DFT results

MACE-MPA-0 (machine-learned potential) predicts that HfScAu8Zn2 [No. 2] has a V/N of 18.0 A^3/atom.